{"formula": "YScC", "sg": "P2/m, #10", "case": "uniaxially strained by +0.8% along [010]", "xc": "HSE06", "near-Fermi-level density of states (DOS, window half-width ≈ 0.2 eV) [states/eV per atom]": 0.444, "energy relative to the unstrained structure [meV atom⁻¹]": 0.609, "σ (uniaxial, tension positive) [GPa]": 1.319}
{"formula": "Ba2PdGe", "sg": "R3m, #160", "xc": "r²SCAN", "near-Fermi-level density of states (DOS, window half-width ≈ 0.2 eV) [states/eV per atom]": 0.525, "average band velocity magnitude at EF [10⁵ m/s]": 3.432, "ħω_p (directional average) [eV]": 2.400, "ħω_p,ab [eV]": 2.799, "c-axis Drude plasma frequency [eV]": 1.268, "ρ0λ averaged over transport directions [10⁻¹⁶ Ω m²]": 42.23}
{"formula": "In4NAs2Bi", "sg": "R3m, #160", "xc": "HSE06", "near-Fermi-level density of states (DOS, window half-width ≈ 0.2 eV) [states/eV per atom]": 0.102}
{"formula": "Ta3V2N5", "sg": "P-6m2, #187", "xc": "LDA", "near-Fermi-level density of states (DOS, window half-width ≈ 0.2 eV) [states/eV per atom]": 0.129}
{"formula": "WNbMoAl", "sg": "P4mm, #99", "xc": "LAK", "near-Fermi-level density of states (DOS, window half-width ≈ 0.2 eV) [states/eV per atom]": 0.650}
{"formula": "HfTa2", "sg": "P-62m, #189", "xc": "r²SCAN", "near-Fermi-level density of states (DOS, window half-width ≈ 0.2 eV) [states/eV per atom]": 1.346}
{"formula": "Ba2HfFeO6", "sg": "Fm-3m, #225", "xc": "optB86b-vdW+SOC", "near-Fermi-level density of states (DOS, window half-width ≈ 0.2 eV) [states/eV per atom]": 0.460, "highest spin magnetic moment among all atomic sites [Bohr magnetons]": 1.669, "maximum absolute m_orb over all atomic sites [Bohr magnetons]": 0.075}
{"formula": "IrPt2Ni", "sg": "Pmmm, #47", "xc": "HSE06", "near-Fermi-level density of states (DOS, window half-width ≈ 0.2 eV) [states/eV per atom]": 0.419, "spin polarization ratio near the Fermi energy [%]": -22.29, "highest spin magnetic moment among all atomic sites [Bohr magnetons]": 1.422}